DFT results

Task: estimate the DFT-HSE06 result for a Ge vacancy defect near the (001) Ge/GeO2 interface (Ge side of interface 1, 5.1 Å in, site bound to 4 Ge) (remark: one site in one model; not converged with the cell's size; this method missed its lab check).
Answer: (-1/-2) charge transition level above the a-GeO2 VBM 3.76 eV and E_CBM(a-GeO2) − ε(-1/-2) 1.42 eV